First-principles data

TiTa4W5 (P4/mmm, tetragonal), (110) surface plane, film 4.5 angstroms in thickness
functional: PBEsol
E_surf: 3.06 J m⁻²

AuCuIn4 (P4/mmm)
functional: r2SCAN
DOS within ~0.2 eV of E_F: 0.326 states/eV per atom

LaTlI, point defect Sr(La) in a sheet, site fraction 1/8
functional: HSE06
remark: doubtful
calculated largest gap near E_F: 0.506 eV
total magnetic moment per cell: 0.500 μB
maximum local spin moment: 0.032 μB

UB2C (R-3m, rhombohedral)
functional: HSE06
DOS within ~0.4 eV of E_F: 0.302 states/eV per atom
electron spin polarization in an energy window around E_F: 37.24 %
maximum local spin moment: 1.741 μB

MgZrNi2Bi2 (I-42d, tetragonal)
functional: LDA
remark: doubtful: it includes the strain energy of another functional's geometry
E_form: -0.42 eV/atom

KMgCuSe2 (P2/c)
functional: PBEsol
cell volume per atom: 25.5 A^3/atom

Co5Ni (P-62m, hexagonal), (10-10) surface plane, film 7.4 angstroms in thickness
functional: PBEsol
remark: doubtful
electron spin polarization in an energy window around E_F: -76.18 %

Hf3Zr3NiSb2 (P31m, trigonal), point defect V(Sb)⁰, vs. pure elements, 27 atoms/cell
functional: SOGGA
remark: doubtful: it includes the strain energy of another functional's geometry
defect formation enthalpy ΔH_f: 4.88 eV

CdHg2Zn2Te5 (R3m, rhombohedral), (010) surface plane, film 4.5 angstroms in thickness
functional: SevenNet-0 (machine-learned potential)
E_surf: 0.09 J m⁻²

TbB12 (Fm-3m, cubic), (001) surface plane, film 7.4 angstroms in thickness
functional: HSE06
calculated electronic band gap: 0.00 eV
experimental value: bulk TbB12 (UB12 type, Fm-3m): band gap = 0 eV (metallic, no gap)

InGaS2 (C2/c, monoclinic), (100) surface plane, film 11.7 angstroms in thickness
functional: MGGAC
calculated electronic band gap: 0.61 eV

InAl5SbAs5 (Pm, monoclinic)
functional: LDA
energy of mixing ΔE_mix (reference states: InAl5Sb6 and InAl5As6, both in space group Pm): 19.68 meV/atom